{"formula": "SrLa₂Se₄", "sg": "#122", "xc": "strained cells' levels (r2SCAN, without spin-orbit coupling)", "electron deformation potential [eV]": 1.8}
{"formula": "CdSiN₂", "sg": "#33", "xc": "strained cells' levels (r2SCAN, without spin-orbit coupling)", "electron deformation potential [eV]": 4.4}
{"formula": "ordered ZnSe₀.₇₅S₀.₂₅", "sg": "#160", "xc": "strained cells' levels (r2SCAN, without spin-orbit coupling)", "electron deformation potential [eV]": 6.4}
{"formula": "Tl₂Cu₂ZrTe₄", "sg": "#21", "xc": "strained cells' levels (r2SCAN, without spin-orbit coupling)", "electron deformation potential [eV]": 1.6}
{"formula": "Cu2CdGeSe3S", "sg": "Cm", "xc": "strained cells' levels (r2SCAN, without spin-orbit coupling)", "electron deformation potential [eV]": 5.5}
{"formula": "SbSiTe₃", "sg": "#148", "case": "temperature: 600, bands: hse06, carriers: electrons, doping: 19", "xc": "strained cells' levels (r2SCAN, without spin-orbit coupling)", "electron deformation potential [eV]": 4.6}
{"formula": "AgAlTe2", "sg": "I-42d", "xc": "strained cells' levels (r2SCAN, without spin-orbit coupling)", "electron deformation potential [eV]": 6.6}
{"formula": "Al₂GeS", "sg": "#122", "xc": "strained cells' levels (r2SCAN, without spin-orbit coupling)", "electron deformation potential [eV]": 2.1}
{"formula": "InGeSe3", "sg": "P-31m", "xc": "strained cells' levels (r2SCAN, without spin-orbit coupling)", "electron deformation potential [eV]": 4.5}
{"formula": "Cd₂Si₂BiAs₃", "sg": "#5", "xc": "strained cells' levels (r2SCAN, without spin-orbit coupling)", "electron deformation potential [eV]": 6.4}
{"formula": "trilithium arsenide (Li₃As)", "sg": "#194", "xc": "strained cells' levels (r2SCAN, without spin-orbit coupling)", "electron deformation potential [eV]": 2.9}
{"formula": "ZnAlSbTe", "sg": "R3m", "xc": "strained cells' levels (r2SCAN, without spin-orbit coupling)", "electron deformation potential [eV]": 4.4}
{"formula": "Bi₂AsS₂", "sg": "#12", "xc": "strained cells' levels (r2SCAN, without spin-orbit coupling)", "electron deformation potential [eV]": 3.6}
{"formula": "ZnBeTe₂", "sg": "#122", "case": "temperature: 600, bands: hse06, carriers: electrons, doping: 19", "xc": "strained cells' levels (r2SCAN, without spin-orbit coupling)", "electron deformation potential [eV]": 2.9}
{"formula": "Cd₅OS₄", "sg": "#82", "case": "temperature: 600, bands: hse06, carriers: electrons, doping: 19", "xc": "strained cells' levels (r2SCAN, without spin-orbit coupling)", "electron deformation potential [eV]": 3.3}
{"formula": "ordered Sc₂Se₀.₅S₂.₅", "sg": "#12", "xc": "strained cells' levels (r2SCAN, without spin-orbit coupling)", "electron deformation potential [eV]": 3.3}
{"formula": "Li2BaSiTe4", "sg": "I-42m", "xc": "strained cells' levels (r2SCAN, without spin-orbit coupling)", "electron deformation potential [eV]": 2.3}
{"formula": "Cd₂SbBr", "sg": "#122", "xc": "strained cells' levels (r2SCAN, without spin-orbit coupling)", "electron deformation potential [eV]": 2.9}
{"formula": "LiVO3", "sg": "R-3", "xc": "strained cells' levels (r2SCAN, without spin-orbit coupling)", "electron deformation potential [eV]": 1.5}
{"formula": "Rb₂HgSnSe₄", "sg": "#121", "xc": "strained cells' levels (r2SCAN, without spin-orbit coupling)", "electron deformation potential [eV]": 1.6}
{"formula": "Li2SiSe3", "sg": "Cc", "xc": "strained cells' levels (r2SCAN, without spin-orbit coupling)", "electron deformation potential [eV]": 2.3}
{"formula": "sodium metagallate (NaGaO₂)", "sg": "#33", "xc": "strained cells' levels (r2SCAN, without spin-orbit coupling)", "electron deformation potential [eV]": 2.1}
{"formula": "tetragonal lanthanum orthovanadate", "sg": "#141", "xc": "strained cells' levels (r2SCAN, without spin-orbit coupling)", "electron deformation potential [eV]": 0.8}
{"formula": "wurtzite cadmium monosulfide", "sg": "#186", "case": "temperature: 600, bands: hse06, carriers: electrons, doping: 19", "xc": "strained cells' levels (r2SCAN, without spin-orbit coupling)", "electron deformation potential [eV]": 4.2}
{"formula": "Li₂ZnSnS₄", "sg": "#7", "xc": "strained cells' levels (r2SCAN, without spin-orbit coupling)", "electron deformation potential [eV]": 1.4}
{"formula": "rhombohedral ZnIn2S4", "sg": "R3m", "xc": "strained cells' levels (r2SCAN, without spin-orbit coupling)", "electron deformation potential [eV]": 4.7}
{"formula": "Zn₂BeO₃", "sg": "#44", "xc": "strained cells' levels (r2SCAN, without spin-orbit coupling)", "electron deformation potential [eV]": 4.4}
{"formula": "Tl₂HfTe₃", "sg": "#11", "xc": "strained cells' levels (r2SCAN, without spin-orbit coupling)", "electron deformation potential [eV]": 1.1}
{"formula": "ordered MgTe₀.₅Se₀.₅", "sg": "#160", "xc": "strained cells' levels (r2SCAN, without spin-orbit coupling)", "electron deformation potential [eV]": 2.4}
{"formula": "cuprite (red copper oxide)", "xc": "strained cells' levels (r2SCAN, without spin-orbit coupling)", "electron deformation potential [eV]": 5.8}
{"formula": "Mg₂Ge₂As₃P", "sg": "#5", "xc": "strained cells' levels (r2SCAN, without spin-orbit coupling)", "electron deformation potential [eV]": 4.3}
{"formula": "orthorhombic LaInO3", "sg": "Pnma", "xc": "strained cells' levels (r2SCAN, without spin-orbit coupling)", "electron deformation potential [eV]": 7.4}